DFT results

a-InGaZnO4 (low density, 5.24 g/cc), O atom (bonded to 1 In, 1 Ga and 1 Zn; 2.95 Å from the defect) at interstitial H (charge -1; as H on metal; nearest metals Ga at 1.5 Å, Zn at 2.7 Å, Ga at 2.8 Å, Ga at 3.0 Å and In at 3.0 Å)
functional: r²SCAN
remark: such values missed their lab check; a learned potential made the glass; usually not the lowest form at this charge
¹⁷O quadrupole coupling constant (C_Q): 4.58 MHz
electric-field-gradient (EFG) asymmetry η: 0.55

gas-phase reaction Si(CH3)3(NHSi(CH3)3) + SiH3NHSiH3 → Si(CH3)3(N(SiH3)2) + Si(CH3)3(NH2), second reactant: a molecular model of an imide bridge; surface modeled: silicon nitride
functional: transition-state theory with Eckart tunneling on r2SCAN-D4//ωB97X-D3(BJ)
remark: not checked against measurements
log10 of the high-pressure-limit rate constant (cm³ molecule⁻¹ s⁻¹) at 100 °C: -36.5
log10 of the high-pressure-limit rate constant (cm³ molecule⁻¹ s⁻¹) at 200 °C: -32.4
log10 of the high-pressure-limit rate constant (cm³ molecule⁻¹ s⁻¹) at 300 °C: -29.8
log10 of the high-pressure-limit rate constant (cm³ molecule⁻¹ s⁻¹) at 400 °C: -27.9